{"compound": "tetragonal SnFe₈", "space_group": "I4/mmm, no. 139", "method": "DFT-PBEsol", "magnetization M [μB per atom]": 0.5}
{"compound": "trigonal FeMnSi", "space_group": "P3m1, no. 156", "system": "neutral Fe vacancy (next to 2 Mn and 6 Si), cell size N_atoms = 36", "method": "DFT-PBEsol", "remark": "not the ground state", "theoretical energy separation between the highest filled and lowest empty states [eV]": 0.000}
{"compound": "1T-tin(IV) sulfide", "system": "substitutional As impurity at the Sn site, 1 of 9 replaced", "method": "DFT-r2SCAN", "remark": "doubtful: it includes the strain energy of another functional's geometry", "substitution energy E_sub [eV]": 2.0}
{"compound": "orthorhombic InAsS₃", "space_group": "Pnma, no. 62", "system": "substitutional Bi impurity at the As site, 1 of 8 replaced", "method": "r²SCAN+D4", "substitution energy E_sub [eV]": -1.0}
{"compound": "four-layer hexagonal barium ruthenate", "method": "DFT-r2SCAN", "theoretical VBM–CBM gap [eV]": 0.0}
{"compound": "monoclinic PbAl₃Ca₈Ba₄", "space_group": "Cm, no. 8", "method": "DFT-PBEsol", "theoretical VBM–CBM gap [eV]": 0.0}
{"compound": "monoclinic ordered In₀.₅Ga₀.₅S₀.₅Se₀.₅", "space_group": "Cm, no. 8", "system": "freestanding sheet, N = 3 layers", "method": "HSE06@PBE", "theoretical VBM–CBM gap [eV]": 2.1}
{"compound": "orthorhombic Hg₂MgTe₃", "space_group": "Imm2, no. 44", "system": "substitutional Zn impurity at the Mg site, 1 of 5 replaced", "method": "DFT-HSE06", "theoretical largest Eg near the Fermi energy [eV]": 0.848, "theoretical energy separation between the highest filled and lowest empty states [eV]": 0.848}